First-principles data

Q: What does DFT (r2SCAN) give for Li₂ScSbO in P4/mmm?
A: The reflectivity at 450 nm is 35 %, the reflectivity at 550 nm is 35 %, the reflectivity at 633 nm is 34 % and the reflectivity at 650 nm is 34 %.

Q: What does DFT (r2SCAN) give for Sr₂ZnGa₃Al₄ in P4̄m2?
A: The product of resistivity and electron mean free path along the least favourable axis is 99.9 ×10⁻¹⁶ Ω m².

Q: What does DFT (r2SCAN) give for Ba₂Pd₂Al in Fdd2?
A: The enthalpy of formation is -0.6 eV/atom.

Task: estimate the r2SCAN+U+rVV10 result for CsMnInBr₄ in P2₁/m.
Answer: Bader partial charge averaged over Cs sites 0.86 e, Bader partial charge averaged over Mn sites 1.28 e, Bader partial charge averaged over In sites 0.72 e and Bader partial charge averaged over Br sites -0.72 e

Q: What does DFT (r2SCAN) give for TaO₂ in I4₁/a?
A: The tantalum electric field gradient (Vzz) is -8.71 ×10²¹ V/m², the ηQ(Ta) is 0.93, the magnitude of e²qQ/h at the Ta site is 667 MHz and the highest ν_NQR(Ta) is 130 MHz.

Task: estimate the DFT (r2SCAN) result for V₆CrMn in Amm2.
Answer: C11 197 GPa, C12 54.8 GPa, C13 104 GPa, C22 209 GPa, C23 14.2 GPa and C33 153 GPa

Task: estimate the r2SCAN+U result for RbTl₂NpBr₆ in P2₁/c.
Answer: enthalpy of formation -1.6 eV/atom

Q: What does DFT (r2SCAN) give for TaWGe in P-62m?
A: The D(EF) with spin-orbit interaction is 0.30 per eV per atom.

Q: What does r2SCAN+rVV10 shifted to the HSE06 gap give for AgBr4Cl in P-1?
A: The long-wavelength limit of the optical refractive index n∞ is 2.33, the clamped-ion dielectric permittivity ε(∞) is 5.41, the 589 nm refractive index is 2.60, the optical anisotropy Δn in the long-wavelength limit is 0.843, the birefringence at 589 nm is 1.173 and the photon energy at which the direct absorption coefficient reaches 1 μm⁻¹ is 2.40 eV.

Q: What does DFT (r2SCAN) give for La₃Zn₂In₂ in C2/m?
A: The enthalpy of formation is -0.5 eV/atom.

Q: What does DFT (r2SCAN) give for Ba3Zn2In3 in C2/m?
A: The ε1 at 633 nm is -6.3 and the imaginary part of the dielectric function at 633 nm is 14.

Task: estimate the hybrid DFT (HSE06) result for Tl₂PuCl₆ in C2/m.
Answer: theoretical direct gap Eg^dir 2.55 eV

Task: estimate the r2SCAN+U shifted to the HSE06 gap result for ZnMn11O16 in C222.
Answer: photon energy at which the direct absorption coefficient reaches 1 μm⁻¹ 2.80 eV, theoretical excess of the optical onset over the energy gap 0.06 eV, photon energy at which the direct absorption coefficient reaches 10 μm⁻¹ 3.48 eV, direct contribution to the absorption coefficient at 589 nm 0.00 per μm and ideal PCE at 0.5 μm absorber thickness (direct transitions only) 6.9 %

Q: What does DFT (r2SCAN) give for MoFe₁₄Ga in Cmmm?
A: The mean atoms-in-molecules (AIM) basin volume for Mo is 14.6 Å3, the mean atoms-in-molecules (AIM) basin volume for Fe is 11.8 Å3 and the mean atoms-in-molecules (AIM) basin volume for Ga is 13.1 Å3.

Task: estimate the DFT (r2SCAN) result for GdOsB₂ in Pnma.
Answer: Bader partial charge averaged over Gd sites 1.53 e, Bader partial charge averaged over Os sites -0.49 e and Bader partial charge averaged over B sites -0.52 e

Q: What does DFT (r2SCAN) give for Sr₂AuZn₃Ge₄ in P4̄m2?
A: The bulk modulus K is 68 GPa.